Ta3Mo (space group Imma, No. 74), (001) facet, 9.2 Å film
functional: r2SCAN+SOC
remark: doubtful
DOS within ~0.2 eV of E_F: 1.143 states/eV per atom

Ga2Al3N4P (space group I-4m2, No. 119), carbon-for-nitrogen substitution (next to 4 Al), 1 in 20
functional: DFT-PBEsol
substitution energy E_sub: 3.01 eV

ScZnGa5 (space group P4/mmm, No. 123)
functional: HISS
DOS within ~0.4 eV of E_F: 0.280 states/eV per atom

Ba2Mg4GaSn3 (space group C222, No. 21)
functional: DFT-PBEsol
DOS within ~0.4 eV of E_F: 0.356 states/eV per atom